Sc3Pd4Cu (R-3m) by DFT (r2SCAN) (remark: elastically unstable) -> elastic stiffness constant C11 179 GPa, elastic stiffness constant C12 113 GPa, elastic stiffness constant C13 90.3 GPa, elastic stiffness constant C33 196 GPa, elastic stiffness constant C44 -5.9 GPa, elastic stiffness constant C14 -10.5 GPa
NbFeCoIr (Pmmm, orthorhombic) by DFT (r2SCAN) -> magnitude of the Nb spin magnetic moment with spin-orbit coupling 0.42 μ_B, magnitude of the Fe spin magnetic moment with spin-orbit coupling 2.53 μ_B, magnitude of the Co spin magnetic moment with spin-orbit coupling 1.02 μ_B, total ms (with SOC) 2.78 μB per formula unit
Cs₃PuF₇ (Cm, monoclinic) by r²SCAN shifted to the HSE06 gap -> RI (long-wavelength limit) 1.47, ε∞ 2.15, real part of the complex refractive index at 589 nm 1.48, long-wavelength Δn 0.011, birefringence at a wavelength of 589 nm 0.012, Abbe no. 75
Fe₃Rh₄ (I4/mmm, tetragonal) by DFT (r2SCAN) -> product of resistivity and electron mean free path along the least favourable axis 21.5 ×10⁻¹⁶ Ω m², current spin polarisation P 54 %
NpS₂Cl₂ (C2/m, monoclinic) by r²SCAN+rVV10 -> rigidity modulus 10.3 GPa, modulus of elasticity 26.2 GPa, negative ratio of transverse to axial strain 0.28, ρ_calc 4.69 g/cm3, inverse volume compressibility 17.3 GPa, elastic anisotropy (universal index) 1.2
Ru4Al3P (Pmmm) by DFT (r2SCAN) -> C_abs/V of a small sphere in water (400–700 nm) 11 μm²/μm³, C_abs/V of a small sphere in water (700–1350 nm) 13 μm²/μm³
CuCoCrO₄ (P4₁22, tetragonal) by r²SCAN+U -> Cu 3d orbital occupancy per atom 9.0, band center ε_3d − E_VBM of occupied Cu states -5.07 eV, Co 3d orbital occupancy per atom 7.1, band center ε_3d − E_VBM of occupied Co states -3.24 eV, Cr 3d orbital occupancy per atom 4.0, band center ε_3d − E_VBM of occupied Cr states -2.54 eV
K₂CaCeTe₄ (P2/m, monoclinic) by r²SCAN+rVV10 shifted to the HSE06 gap -> RI (long-wavelength limit) 2.52, ε∞ 6.36, real part of the complex refractive index at 589 nm 3.41, long-wavelength Δn 0.282, birefringence at a wavelength of 589 nm 1.052, lowest photon energy with direct absorption coefficient α_dir ≥ 1 μm⁻¹ 1.69 eV
RbPmMgBr₆ (P3̄1c, trigonal) by r²SCAN+rVV10 -> electron effective mass for density of states calculations 2.3 m₀, conduction band effective density of states Nc at 300 K 9e+19 per cm³, spacing of the two lowest CBs 0.00 eV, hole eff. mass 5.9 m₀, valence-band density-of-states effective mass 12 m₀, 300 K effective density of valence-band states NV 1e+21 per cm³
Hg₃O₂Cl₂ (P2₁/c, monoclinic) by DFT (r2SCAN) -> rigidity modulus 14.3 GPa, modulus of elasticity 39.7 GPa, negative ratio of transverse to axial strain 0.39, ρ_calc 8.43 g/cm3, inverse volume compressibility 60.1 GPa, elastic anisotropy (universal index) 0.66 [experimental value: density = 8.53 g/cm³ (monoclinic, black form)]
MgAg₄ (Immm, orthorhombic) by DFT (r2SCAN) -> dNN(Ag–Ag) 2.88 Å, Mg–Ag nearest-neighbor distance 2.89 Å
BaSrNi₃ (P3m1, trigonal) by r²SCAN+rVV10 -> hyperbolic bandwidth 0.00 eV, interband ε2 averaged over 800–2500 nm 31
Ta₃B₂ (P4/mbm, tetragonal) by DFT (r2SCAN) -> imaginary part of the interband dielectric function at 3 eV 17, imaginary part of the interband dielectric function at 5 eV 12
Rb8Au3OBr3 (R-3m) by r²SCAN+rVV10 -> Rb 4p orbital occupancy per atom 6.0, band center ε_4p − E_VBM of occupied Rb states -11.09 eV, Au 5d orbital occupancy per atom 10, band center ε_5d − E_VBM of occupied Au states -2.56 eV, O 2p orbital occupancy per atom 5.4, band center ε_2p − E_VBM of occupied O states -0.02 eV
Hf2NbZn6 (P6/mmm) by DFT (r2SCAN) -> DOS(EF) 0.58 per eV per atom
CuMoSbO₆ (P4₂nm, tetragonal) by r²SCAN+U -> ∂Eg/∂p 7.7 meV/GPa, calculated volumetric deformation potential of the energy gap -1.58 eV, normalized volume derivative of the magnetic moment, (V/M)(dM/dV) 0.11, inverse volume compressibility 207 GPa